Formula	Space group	observed	Functional	Result
Sn$_5$HgAu$_2$Ni$_{12}$	Fmm2	-	r²SCAN+rVV10	ρ$_{calc}$ 11.04 g/cc; energy above the convex hull of competing phases 62 meV atom⁻¹; cohesive energy of the solid 4.33 eV/atom; N(E$_F$) 0.51 per eV per atom
PaNaSb$_2$	R-3m	-	r²SCAN+rVV10	ρ$_{calc}$ 6.61 g/cc; energy above the convex hull of competing phases 87 meV atom⁻¹; cohesive energy of the solid 3.92 eV/atom
Ba3Sr(O2)4	P2/c	-	r²SCAN+rVV10	ρ$_{calc}$ 5.45 g/cc; energy above the convex hull of competing phases 4 meV atom⁻¹; cohesive energy of the solid 4.78 eV/atom
NiIrSi4	P4/mmm	-	DFT-r2SCAN	ρ$_{calc}$ 7.12 g/cc; energy above the convex hull of competing phases 4 meV atom⁻¹; cohesive energy of the solid 5.54 eV/atom; N(E$_F$) 0.16 per eV per atom
ScTiNiSi2	C2/m	-	DFT-r2SCAN	ρ$_{calc}$ 4.62 g/cc; energy above the convex hull of competing phases 51 meV atom⁻¹; cohesive energy of the solid 5.36 eV/atom; N(E$_F$) 0.64 per eV per atom
Ta$_{10}$As$_3$Se$_2$	Cmme	-	DFT-r2SCAN	ρ$_{calc}$ 13.02 g/cc; energy above the convex hull of competing phases 43 meV atom⁻¹; cohesive energy of the solid 6.68 eV/atom; N(E$_F$) 0.34 per eV per atom
Tm2ZrNi2	P-1	-	DFT-r2SCAN	ρ$_{calc}$ 9.09 g/cc; energy above the convex hull of competing phases 38 meV atom⁻¹; N(E$_F$) 0.86 per eV per atom
TiRu3	Pm-3m	-	DFT-r2SCAN	ρ$_{calc}$ 10.41 g/cc; energy above the convex hull of competing phases 215 meV atom⁻¹; cohesive energy of the solid 6.10 eV/atom; N(E$_F$) 1.05 per eV per atom
CoNiSi4	P4/mmm	-	DFT-r2SCAN	ρ$_{calc}$ 5.03 g/cc; energy above the convex hull of competing phases -27 meV atom⁻¹; cohesive energy of the solid 5.10 eV/atom; N(E$_F$) 0.17 per eV per atom
PdTa$_2$B	Cmcm	-	DFT-PBEsol	ρ$_{calc}$ 14.59 g/cc; energy above the convex hull of competing phases 51 meV atom⁻¹; N(E$_F$) 0.44 per eV per atom
AlSbO$_4$	P2$_1$2$_1$2	-	r²SCAN+rVV10	ρ$_{calc}$ 5.89 g/cc; cohesive energy of the solid 5.34 eV/atom
Na$_8$O$_8$H$_6$	P-1	-	r²SCAN+rVV10	ρ$_{calc}$ 2.27 g/cc; cohesive energy of the solid 3.48 eV/atom
BiMgK	Pnma	-	DFT-r2SCAN	ρ$_{calc}$ 4.72 g/cc; energy above the convex hull of competing phases 59 meV atom⁻¹; cohesive energy of the solid 2.19 eV/atom
Rb$_8$Cs$_6$Si$_4$Te$_3$F$_{24}$	R-3m	-	DFT-r2SCAN	ρ$_{calc}$ 3.57 g/cc; energy above the convex hull of competing phases 10 meV atom⁻¹; cohesive energy of the solid 4.24 eV/atom
Pd$_4$Zr$_4$Hf$_3$	P4/nmm	-	DFT-PBEsol	ρ$_{calc}$ 10.59 g/cc; energy above the convex hull of competing phases 15 meV atom⁻¹; N(E$_F$) 0.60 per eV per atom
Y$_6$Nd$_6$B$_5$I$_{49}$	C2	-	DFT-r2SCAN	ρ$_{calc}$ 3.35 g/cc; energy above the convex hull of competing phases 19 meV atom⁻¹
Pb$_2$Cu$_5$Ni$_{10}$V$_3$	Amm2	-	DFT-r2SCAN	ρ$_{calc}$ 9.36 g/cc; energy above the convex hull of competing phases 22 meV atom⁻¹; cohesive energy of the solid 4.39 eV/atom; N(E$_F$) 0.46 per eV per atom
TiHfS$_6$	Pm	-	r²SCAN+rVV10	ρ$_{calc}$ 4.45 g/cc; energy above the convex hull of competing phases 10 meV atom⁻¹; cohesive energy of the solid 5.02 eV/atom
Bi$_2$Fe	I4/mcm	-	DFT-r2SCAN	ρ$_{calc}$ 10.98 g/cc; energy above the convex hull of competing phases 360 meV atom⁻¹; cohesive energy of the solid 2.72 eV/atom; N(E$_F$) 0.51 per eV per atom
YbBaS$_2$	R-3m	-	r²SCAN+rVV10	ρ$_{calc}$ 5.92 g/cc; energy above the convex hull of competing phases 59 meV atom⁻¹; cohesive energy of the solid 5.07 eV/atom
V$_2$O$_5$·3H$_2$O	P1	V2O5(H2O)3 (navajoite): density = 2.56 g/cm³	r²SCAN+rVV10	ρ$_{calc}$ 2.51 g/cc; cohesive energy of the solid 4.57 eV/atom
AlZn$_2$CuNb$_2$	C2/m	-	DFT-PBEsol	ρ$_{calc}$ 7.85 g/cc; energy above the convex hull of competing phases 7 meV atom⁻¹; N(E$_F$) 0.41 per eV per atom
Nb$_{12}$TaNaO$_{33}$	Pmmm	-	DFT-r2SCAN	ρ$_{calc}$ 4.26 g/cc; energy above the convex hull of competing phases 32 meV atom⁻¹; cohesive energy of the solid 6.69 eV/atom
LaSr$_3$SbTe$_3$	P4/mmm	-	r²SCAN+rVV10	ρ$_{calc}$ 5.18 g/cc; energy above the convex hull of competing phases 68 meV atom⁻¹; cohesive energy of the solid 4.39 eV/atom
MgNiH3	Pm-3m	-	DFT-r2SCAN	ρ$_{calc}$ 3.92 g/cc; energy above the convex hull of competing phases 34 meV atom⁻¹; cohesive energy of the solid 2.86 eV/atom; N(E$_F$) 0.12 per eV per atom
Zn$_4$CuBa$_4$Cs$_2$Si$_{29}$	I-4	-	DFT-r2SCAN	ρ$_{calc}$ 3.79 g/cc; energy above the convex hull of competing phases 15 meV atom⁻¹; cohesive energy of the solid 4.05 eV/atom; N(E$_F$) 0.27 per eV per atom
BaV10O17	C2/c	-	r²SCAN+U	ρ$_{calc}$ 5.03 g/cc; energy above the convex hull of competing phases -3 meV atom⁻¹
La$_2$BC	C2/m	-	DFT-PBEsol	ρ$_{calc}$ 5.53 g/cc; energy above the convex hull of competing phases 27 meV atom⁻¹; N(E$_F$) 0.68 per eV per atom
Au$_3$CuTi$_4$	P4mm	-	DFT-PBEsol	ρ$_{calc}$ 11.11 g/cc; energy above the convex hull of competing phases 12 meV atom⁻¹; N(E$_F$) 0.53 per eV per atom
VRuLa$_2$O$_6$	P2$_1$/c	-	DFT-r2SCAN	ρ$_{calc}$ 7.16 g/cc; energy above the convex hull of competing phases 143 meV atom⁻¹; cohesive energy of the solid 6.44 eV/atom
SnCu$_2$Hf$_3$	P4/nmm	-	DFT-r2SCAN	ρ$_{calc}$ 11.23 g/cc; energy above the convex hull of competing phases 186 meV atom⁻¹; cohesive energy of the solid 5.14 eV/atom; N(E$_F$) 0.52 per eV per atom
Zn$_3$Se$_2$S	Imm2	-	r²SCAN+rVV10	ρ$_{calc}$ 5.01 g/cc; energy above the convex hull of competing phases 6 meV atom⁻¹; cohesive energy of the solid 3.13 eV/atom